An O atom (bonded to 1 In and 2 Ga; to 1 In, 2 Ga and 1 Zn without the defect; 2.85 Å from the defect) at an O vacancy (charge +2; the missing O was bonded to 2 In and 2 Ga; nearest metals In at 2.3 Å, Ga at 2.5 Å, In at 2.6 Å, Ga at 3.0 Å and Ga at 3.3 Å) in InGaZnO₄ in a low-density amorphous state at 5.53 g/cm³ was studied in r2SCAN meta-GGA (remark: not checked against measurements; a learned potential made the glass; without the cell's charged background, about 0.2 eV higher per unit of positive charge; with the core hole its sign may differ), where its initial-state O 1s binding-energy shift (relative to its element's mean in the defect-free film) equals -0.19 eV and its initial-state O 1s binding-energy shift (relative to the same atom without the defect) equals 0.23 eV. Within r2SCAN meta-GGA, an O atom (bonded to 1 In and 2 Ga; 2.65 Å from the defect) at an O vacancy holding two H (charge 0; as two H on metals; the missing O was bonded to 1 In, 1 Ga and 2 Zn; nearest metals Zn at 1.7 Å, Ga at 1.9 Å, Zn at 2.3 Å, In at 2.4 Å and Zn at 3.5 Å) in In-Ga-Zn oxide (amorphous, 1:3:2 metal atomic ratio) (remark: not checked against measurements; a learned potential made the glass; with the core hole its sign may differ) is found to have an initial-state O 1s binding-energy shift (relative to its element's mean in the defect-free film) of -0.02 eV and an initial-state O 1s binding-energy shift (relative to the same atom without the defect) of -0.09 eV. An O atom (bonded to 3 Zn; 3.23 Å from the defect) at interstitial H (charge -1; as H on metal; nearest metals Ga at 1.6 Å, Zn at 1.9 Å, Zn at 2.6 Å, Ga at 2.7 Å and Ga at 3.1 Å) in In-Ga-Zn oxide (amorphous, 1:3:6 metal atomic ratio) was studied in r2SCAN meta-GGA (remark: not checked against measurements; a learned potential made the glass; usually not the lowest form at this charge; without the cell's charged background, about 0.2 eV higher per unit of positive charge; with the core hole its sign may differ), where its initial-state O 1s binding-energy shift (relative to its element's mean in the defect-free film) equals -0.48 eV and its initial-state O 1s binding-energy shift (relative to the same atom without the defect) equals 0.01 eV. An O atom (bonded to 3 In and 1 Ga; 3.05 Å from the defect) at an O vacancy holding one H (charge +1; as H on metal; the missing O was bonded to 4 In; nearest metals In at 2.2 Å, In at 2.3 Å, In at 2.4 Å, In at 2.5 Å and In at 3.7 Å) in amorphous In-Ga oxide (In:Ga = 1:1) was studied in r2SCAN meta-GGA (remark: not checked against measurements; a learned potential made the glass; without the cell's charged background, about 0.2 eV higher per unit of positive charge; with the core hole its sign may differ), where its initial-state O 1s binding-energy shift (relative to its element's mean in the defect-free film) equals 0.12 eV and its initial-state O 1s binding-energy shift (relative to the same atom without the defect) equals 0.00 eV. An O atom (bonded to 2 In and 1 Ga; 3.14 Å from the defect) at interstitial H (charge -1; as a hydroxyl; nearest metals Ga at 2.4 Å, In at 2.5 Å, In at 2.6 Å, Zn at 2.7 Å and In at 3.0 Å) in In-Ga-Zn oxide (amorphous, 2:1:1 metal atomic ratio) was studied in r2SCAN meta-GGA (remark: not checked against measurements; a learned potential made the glass; it may ionize in a larger cell; metals trap two of the electrons, and in HSE06 such forms are almost never as stable as charge +1; without the cell's charged background, about 0.2 eV higher per unit of positive charge; with the core hole its sign may differ), where its initial-state O 1s binding-energy shift (relative to its element's mean in the defect-free film) equals -0.13 eV and its initial-state O 1s binding-energy shift (relative to the same atom without the defect) equals -0.02 eV. Within r2SCAN meta-GGA, an O atom (bonded to 1 In and 3 Zn; 3.27 Å from the defect) at an O vacancy (charge 0; the missing O was bonded to 4 Zn; nearest metals Zn at 1.4 Å, Zn at 1.7 Å, Zn at 2.1 Å, Zn at 2.5 Å and Zn at 3.6 Å) in amorphous oxide of In and Zn in the atomic ratio 1:5 (remark: not checked against measurements; a learned potential made the glass; with the core hole its sign may differ) is found to have an initial-state O 1s binding-energy shift (relative to its element's mean in the defect-free film) of 0.44 eV and an initial-state O 1s binding-energy shift (relative to the same atom without the defect) of 0.13 eV. An O atom (bonded to 2 In and 1 Zn; 2.71 Å from the defect) at interstitial H (charge -1; as H on metal; nearest metals Zn at 1.7 Å, In at 1.9 Å, Zn at 2.7 Å, Ga at 2.9 Å and Zn at 3.4 Å) in In-Ga-Zn oxide (amorphous, 1:1:2 metal atomic ratio) was studied in r2SCAN meta-GGA (remark: not checked against measurements; a learned potential made the glass; usually not the lowest form at this charge; includes a lasting rearrangement of the glass; without the cell's charged background, about 0.2 eV higher per unit of positive charge; with the core hole its sign may differ), where its initial-state O 1s binding-energy shift (relative to its element's mean in the defect-free film) equals -0.54 eV and its initial-state O 1s binding-energy shift (relative to the same atom without the defect) equals -0.13 eV. An O atom (bonded to 2 In and 1 Ga; to 3 In and 1 Zn without the defect; 2.42 Å from the defect) at an O vacancy (charge +2; the missing O was bonded to 2 In and 2 Ga; nearest metals In at 2.2 Å, Ga at 2.2 Å, Ga at 2.3 Å, In at 2.4 Å and In at 3.0 Å) in In-Ga-Zn oxide (amorphous, 3:2:1 metal atomic ratio) was studied in r2SCAN meta-GGA (remark: not checked against measurements; a learned potential made the glass; includes a lasting rearrangement of the glass; without the cell's charged background, about 0.2 eV higher per unit of positive charge; with the core hole its sign may differ), where its initial-state O 1s binding-energy shift (relative to its element's mean in the defect-free film) equals 0.11 eV and its initial-state O 1s binding-energy shift (relative to the same atom without the defect) equals -0.04 eV. An O atom (bonded to 1 In, 1 Ga and 1 Zn; 3.45 Å from the defect) at interstitial H (charge +1; as a hydroxyl; nearest metals In at 2.7 Å, In at 2.8 Å, In at 2.9 Å, In at 2.9 Å and In at 3.0 Å) in In-Ga-Zn oxide (amorphous, 2:3:1 metal atomic ratio) was studied in r2SCAN meta-GGA (remark: not checked against measurements; a learned potential made the glass; without the cell's charged background, about 0.2 eV higher per unit of positive charge; with the core hole its sign may differ), where its initial-state O 1s binding-energy shift (relative to its element's mean in the defect-free film) equals 0.20 eV and its initial-state O 1s binding-energy shift (relative to the same atom without the defect) equals 0.17 eV. Within r2SCAN meta-GGA, an O atom (bonded to 2 Ga and 1 Zn; 2.62 Å from the defect) at an O vacancy (charge 0; the missing O was bonded to 3 Ga; nearest metals Ga at 1.6 Å, Ga at 1.7 Å, Ga at 2.4 Å, Ga at 2.8 Å and Zn at 3.1 Å) in amorphous oxide of Ga and Zn in the atomic ratio 2:1 (remark: not checked against measurements; a learned potential made the glass; includes a lasting rearrangement of the glass; with the core hole its sign may differ) is found to have an initial-state O 1s binding-energy shift (relative to its element's mean in the defect-free film) of 0.22 eV and an initial-state O 1s binding-energy shift (relative to the same atom without the defect) of 0.26 eV. Within r2SCAN meta-GGA, an O atom (bonded to 1 In, 1 Ga and 1 Zn; 2.72 Å from the defect) at interstitial H (charge -1; as H on metal; nearest metals Zn at 1.6 Å, Zn at 1.7 Å, Zn at 2.9 Å, Ga at 3.2 Å and In at 3.5 Å) in amorphous In-Ga-Zn oxide (In:Ga:Zn = 1:1:4) (remark: not checked against measurements; a learned potential made the glass; usually not the lowest form at this charge; includes a lasting rearrangement of the glass; without the cell's charged background, about 0.2 eV higher per unit of positive charge; with the core hole its sign may differ) is found to have an initial-state O 1s binding-energy shift (relative to its element's mean in the defect-free film) of -0.27 eV and an initial-state O 1s binding-energy shift (relative to the same atom without the defect) of -0.11 eV. Within r2SCAN meta-GGA, an O atom (neighbours Ga at 1.94 Å (which has 3 O), In at 2.21 Å (6 O), In at 2.29 Å (6 O), In at 2.30 Å (6 O); 2.97 Å from the defect) at an O vacancy holding one H (charge +1; as H on metal; the missing O was bonded to 1 In and 2 Ga; nearest metals Ga at 2.1 Å, Ga at 2.4 Å, In at 2.7 Å, Zn at 3.2 Å and Zn at 3.2 Å) in In-Ga-Zn oxide (amorphous, 2:1:2 metal atomic ratio) (remark: not checked against measurements; a learned potential made the glass; without the cell's charged background, about 0.2 eV higher per unit of positive charge; with the core hole its sign may differ) is found to have an initial-state O 1s binding-energy shift (relative to its element's mean in the defect-free film) of 0.41 eV and an initial-state O 1s binding-energy shift (relative to the same atom without the defect) of 1.04 eV. Within r2SCAN meta-GGA, an O atom (bonded to 1 Ga and 2 Zn; 3.50 Å from the defect) at an O vacancy (charge +2; the missing O was bonded to 1 Ga and 3 Zn; nearest metals Ga at 2.1 Å, Zn at 2.2 Å, Zn at 2.2 Å, Zn at 2.2 Å and Ga at 3.0 Å) in amorphous Ga-Zn oxide (Ga:Zn = 1:1) (remark: not checked against measurements; a learned potential made the glass; includes a lasting rearrangement of the glass; without the cell's charged background, about 0.2 eV higher per unit of positive charge; with the core hole its sign may differ) is found to have an initial-state O 1s binding-energy shift (relative to its element's mean in the defect-free film) of -0.03 eV and an initial-state O 1s binding-energy shift (relative to the same atom without the defect) of 0.32 eV. Within r2SCAN meta-GGA, an O atom (bonded to 4 In; 3.07 Å from the defect) at interstitial H (charge +1; as a hydroxyl; nearest metals In at 2.5 Å, Zn at 2.6 Å, In at 2.8 Å, In at 2.8 Å and Zn at 2.8 Å) in In-Ga-Zn oxide (amorphous, 3:1:1 metal atomic ratio) (remark: not checked against measurements; a learned potential made the glass; includes a lasting rearrangement of the glass; without the cell's charged background, about 0.2 eV higher per unit of positive charge; with the core hole its sign may differ) is found to have an initial-state O 1s binding-energy shift (relative to its element's mean in the defect-free film) of 0.04 eV and an initial-state O 1s binding-energy shift (relative to the same atom without the defect) of 0.14 eV. An O atom (bonded to 3 In and 1 Zn; 3.71 Å from the defect) at an O vacancy holding two H (charge +2; as one H on metal and a hydroxyl; the missing O was bonded to 4 In; nearest metals In at 2.0 Å, In at 2.2 Å, In at 2.3 Å, In at 2.5 Å and Ga at 3.5 Å) in In-Ga-Zn oxide (amorphous, 3:1:2 metal atomic ratio) was studied in r2SCAN meta-GGA (remark: not checked against measurements; a learned potential made the glass; includes a lasting rearrangement of the glass; without the cell's charged background, about 0.2 eV higher per unit of positive charge; with the core hole its sign may differ), where its initial-state O 1s binding-energy shift (relative to its element's mean in the defect-free film) equals 0.14 eV and its initial-state O 1s binding-energy shift (relative to the same atom without the defect) equals 0.12 eV. Within r2SCAN meta-GGA, an O atom (bonded to 1 In, 1 Ga and 2 Zn; 3.70 Å from the defect) at interstitial H (charge -1; as a hydroxyl; nearest metals Zn at 2.4 Å, In at 2.7 Å, In at 2.8 Å, Ga at 2.9 Å and In at 3.1 Å) in In-Ga-Zn oxide (amorphous, 2:2:1 metal atomic ratio) (remark: not checked against measurements; a learned potential made the glass; metals trap two of the electrons, and in HSE06 such forms are almost never as stable as charge +1; without the cell's charged background, about 0.2 eV higher per unit of positive charge; with the core hole its sign may differ) is found to have an initial-state O 1s binding-energy shift (relative to its element's mean in the defect-free film) of 0.15 eV and an initial-state O 1s binding-energy shift (relative to the same atom without the defect) of -0.11 eV. An O atom (of a hydroxyl; neighbours In at 2.31 Å (which has 6 O), In at 2.32 Å (6 O), In at 2.49 Å (6 O); H at 0.970 Å; 0.97 Å from the defect) at interstitial H (charge -1; as a hydroxyl; nearest metals In at 2.6 Å, In at 2.7 Å, In at 2.7 Å, In at 2.8 Å and In at 2.9 Å) in In₂O₃ in the amorphous phase was studied in r2SCAN meta-GGA (remark: not checked against measurements; a learned potential made the glass; it may ionize in a larger cell; metals trap two of the electrons, and in HSE06 such forms are almost never as stable as charge +1; without the cell's charged background, about 0.2 eV higher per unit of positive charge; with the core hole its sign may differ), where its initial-state O 1s binding-energy shift (relative to its element's mean in the defect-free film) equals 0.73 eV and its initial-state O 1s binding-energy shift (relative to the same atom without the defect) equals 0.96 eV. An O atom (bonded to 4 In; 3.95 Å from the defect) at interstitial H (charge -1; as a hydroxyl; nearest metals In at 2.4 Å, In at 2.7 Å, In at 2.7 Å, In at 2.7 Å and In at 2.8 Å) in amorphous In-Zn oxide (In:Zn = 5:1) was studied in r2SCAN meta-GGA (remark: not checked against measurements; a learned potential made the glass; it may ionize in a larger cell; metals trap two of the electrons, and in HSE06 such forms are almost never as stable as charge +1; without the cell's charged background, about 0.2 eV higher per unit of positive charge; with the core hole its sign may differ), where its initial-state O 1s binding-energy shift (relative to its element's mean in the defect-free film) equals 0.18 eV and its initial-state O 1s binding-energy shift (relative to the same atom without the defect) equals 0.10 eV. An O atom (bonded to 2 In and 1 Ga; 2.47 Å from the defect) at an O vacancy holding one H (charge -1; as H on metal; the missing O was bonded to 3 In; nearest metals In at 1.9 Å, In at 2.2 Å, In at 2.4 Å, In at 2.5 Å and Ga at 3.6 Å) in In-Ga-Zn oxide (amorphous, 5:1:6 metal atomic ratio) was studied in r2SCAN meta-GGA (remark: not checked against measurements; a learned potential made the glass; it may ionize in a larger cell; metals trap two of the electrons, and in HSE06 such forms are almost never as stable as charge +1; includes a lasting rearrangement of the glass; without the cell's charged background, about 0.2 eV higher per unit of positive charge; with the core hole its sign may differ), where its initial-state O 1s binding-energy shift (relative to its element's mean in the defect-free film) equals -0.18 eV and its initial-state O 1s binding-energy shift (relative to the same atom without the defect) equals 0.08 eV. Within r2SCAN meta-GGA, an O atom (bonded to 2 In and 2 Zn; 3.34 Å from the defect) at an O vacancy holding two H (charge +2; as one H on metal and a hydroxyl; the missing O was bonded to 3 In and 1 Zn; nearest metals Zn at 1.9 Å, In at 2.2 Å, In at 2.2 Å, In at 2.7 Å and Zn at 3.3 Å) in amorphous In-Zn oxide (In:Zn = 1:1) (remark: not checked against measurements; a learned potential made the glass; the structure isn't a minimum in HSE06; without the cell's charged background, about 0.2 eV higher per unit of positive charge; with the core hole its sign may differ) is found to have an initial-state O 1s binding-energy shift (relative to its element's mean in the defect-free film) of -0.14 eV and an initial-state O 1s binding-energy shift (relative to the same atom without the defect) of 0.06 eV. An O atom (bonded to 2 In and 2 Zn; 3.68 Å from the defect) at interstitial H (charge +1; as a hydroxyl; nearest metals Zn at 2.4 Å, In at 2.6 Å, Ga at 2.6 Å, In at 2.8 Å and In at 3.1 Å) in In-Ga-Zn oxide (amorphous, 5:1:3 metal atomic ratio) was studied in r2SCAN meta-GGA (remark: not checked against measurements; a learned potential made the glass; without the cell's charged background, about 0.2 eV higher per unit of positive charge; with the core hole its sign may differ), where its initial-state O 1s binding-energy shift (relative to its element's mean in the defect-free film) equals -0.09 eV and its initial-state O 1s binding-energy shift (relative to the same atom without the defect) equals 0.10 eV. Within r2SCAN meta-GGA, an O atom (of a hydroxyl; neighbours Ga at 1.92 Å (which has 5 O), Ga at 1.99 Å (6 O); H at 0.972 Å; 0.97 Å from the defect) at interstitial H (charge -1; as a hydroxyl; nearest metals Ga at 2.3 Å, Ga at 2.5 Å, Ga at 2.6 Å, Ga at 2.9 Å and Ga at 3.2 Å) in Ga₂O₃ in the amorphous phase (remark: not checked against measurements; a learned potential made the glass; metals trap two of the electrons, and in HSE06 such forms are almost never as stable as charge +1; includes a lasting rearrangement of the glass; without the cell's charged background, about 0.2 eV higher per unit of positive charge; with the core hole its sign may differ) is found to have an initial-state O 1s binding-energy shift (relative to its element's mean in the defect-free film) of 0.32 eV and an initial-state O 1s binding-energy shift (relative to the same atom without the defect) of 0.65 eV. An O atom (bonded to 1 In, 1 Ga and 2 Zn; 2.77 Å from the defect) at an O vacancy holding one H (charge +1; as H on metal; the missing O was bonded to 1 In, 1 Ga and 2 Zn; nearest metals Zn at 1.9 Å, Zn at 2.0 Å, Ga at 2.9 Å, Ga at 3.0 Å and In at 3.7 Å) in In-Ga-Zn oxide (amorphous, 4:2:3 metal atomic ratio) was studied in r2SCAN meta-GGA (remark: not checked against measurements; a learned potential made the glass; includes a lasting rearrangement of the glass; without the cell's charged background, about 0.2 eV higher per unit of positive charge; with the core hole its sign may differ), where its initial-state O 1s binding-energy shift (relative to its element's mean in the defect-free film) equals -0.14 eV and its initial-state O 1s binding-energy shift (relative to the same atom without the defect) equals -0.03 eV. Within r2SCAN meta-GGA, an O atom (bonded to 1 Ga and 3 Zn; 2.87 Å from the defect) at interstitial H (charge -1; as a hydroxyl; nearest metals Zn at 2.4 Å, Zn at 2.4 Å, Zn at 2.6 Å, Zn at 2.6 Å and Zn at 2.7 Å) in amorphous oxide of Ga and Zn in the atomic ratio 1:5 (remark: not checked against measurements; a learned potential made the glass; metals trap two of the electrons, and in HSE06 such forms are almost never as stable as charge +1; includes a lasting rearrangement of the glass; without the cell's charged background, about 0.2 eV higher per unit of positive charge; with the core hole its sign may differ) is found to have an initial-state O 1s binding-energy shift (relative to its element's mean in the defect-free film) of 0.05 eV and an initial-state O 1s binding-energy shift (relative to the same atom without the defect) of -0.19 eV. Within r2SCAN meta-GGA, an O atom (bonded to 3 In; 3.72 Å from the defect) at interstitial H (charge -1; as H on metal; nearest metals In at 1.8 Å, In at 1.8 Å, In at 3.2 Å, In at 3.3 Å and In at 3.5 Å) in In-Ga-Zn oxide (amorphous, 10:1:1 metal atomic ratio) (remark: not checked against measurements; a learned potential made the glass; usually not the lowest form at this charge; includes a lasting rearrangement of the glass; without the cell's charged background, about 0.2 eV higher per unit of positive charge; with the core hole its sign may differ) is found to have an initial-state O 1s binding-energy shift (relative to its element's mean in the defect-free film) of -0.27 eV and an initial-state O 1s binding-energy shift (relative to the same atom without the defect) of -0.23 eV. An O atom (bonded to 3 Ga; 3.06 Å from the defect) at interstitial H (charge -1; as H on metal; nearest metals Ga at 1.6 Å, Ga at 2.4 Å, Ga at 2.9 Å, Ga at 3.0 Å and Zn at 3.1 Å) in amorphous Ga-Zn oxide (Ga:Zn = 5:1) was studied in r2SCAN meta-GGA (remark: not checked against measurements; a learned potential made the glass; usually not the lowest form at this charge; without the cell's charged background, about 0.2 eV higher per unit of positive charge; with the core hole its sign may differ), where its initial-state O 1s binding-energy shift (relative to its element's mean in the defect-free film) equals 0.00 eV and its initial-state O 1s binding-energy shift (relative to the same atom without the defect) equals -0.04 eV. Within r2SCAN meta-GGA, an O vacancy holding one H (charge -1; with two electrons trapped on metals) in In-Ga-Zn oxide (amorphous, 1:4:1 metal atomic ratio) (remark: not checked against measurements; a learned potential made the glass; without the cell's charged background, about 0.2 eV higher per unit of positive charge; with the core hole its sign may differ; some sites may ionize in a larger cell; some sites include a lasting rearrangement of the glass; most sites are probably less stable than at charge +1) is found to have an initial-state O 1s binding-energy shift (averaged over the O within 4 Å of the defect, relative to the same atoms without it, mean over 6 sites) of -0.13 eV, an initial-state O 1s binding-energy shift (averaged over the O within 4 Å of the defect, relative to the same atoms without it, lowest of 6 sites) of -0.22 eV and an initial-state O 1s binding-energy shift (averaged over the O within 4 Å of the defect, relative to the same atoms without it, highest of 6 sites) of 0.04 eV. Within r2SCAN meta-GGA, an O atom (bonded to 1 In and 2 Ga; 3.19 Å from the defect) at an O vacancy (charge +2; the missing O was bonded to 1 In and 2 Ga; nearest metals Ga at 2.1 Å, In at 2.1 Å, Ga at 2.2 Å, Ga at 2.6 Å and Ga at 3.4 Å) in amorphous oxide of In and Ga in the atomic ratio 1:2 (remark: not checked against measurements; a learned potential made the glass; includes a lasting rearrangement of the glass; without the cell's charged background, about 0.2 eV higher per unit of positive charge; with the core hole its sign may differ) is found to have an initial-state O 1s binding-energy shift (relative to its element's mean in the defect-free film) of 0.04 eV and an initial-state O 1s binding-energy shift (relative to the same atom without the defect) of 0.14 eV.